{"formula": "RP-phase Sr₂HfO₄", "case": "stress-free", "xc": "PBEsol", "remark": "not checked against measurements", "energy relative to 1 perovskite SrHfO3 + 1 rock-salt SrO [meV per formula unit]": 67.2}
{"formula": "HfZrO4", "sg": "Pc", "case": "Sb on Hf's site, polar orthorhombic phase, Hf and Zr in alternate (001) planes, charge -2, spin 1/2, about C1 symmetry, nucleus: O with 2 Zr at 2.00 to 2.23 Å and 1 Hf at 2.11 Å, 2.23 Å from the atom with the most spin", "xc": "r2SCAN on HSE06 geometries", "remark": "this charge is never the stable one; a lower, rearranged state exists; in a test radical the isotropic part was over 25% off the all-electron value", "¹⁷O Fermi contact term [MHz]": -14.8, "anisotropic part b of the ¹⁷O hyperfine interaction (A∥ = a_iso + 2b) [MHz]": -3.60}